Calculated properties

Q: What does DFT-r2SCAN give for O-site N paired with Hf-site Ti in HfO4Zr (space group Pc) (polar orthorhombic, layer-by-layer Hf/Zr ordering on (001), defect charge -1, O site (nearest neighbors: 2 Hf at 2.12–2.24 Å, 2 Zr at 2.15–2.26 Å)) (remark: such values missed their lab check, which had only other elements)?
A: The defect-induced change in the 3d binding energy of one zirconium atom 2.6 Å from the center of the defect (initial-state model, relative to the perfect crystal) is -0.44 eV, the defect-induced change in the 3d binding energy of one zirconium atom 2.9 Å from the center of the defect (initial-state model, relative to the perfect crystal) is -0.29 eV and the defect-induced change in the 3d binding energy of one zirconium atom 3.9 Å from the center of the defect (initial-state model, relative to the perfect crystal) is -0.22 eV.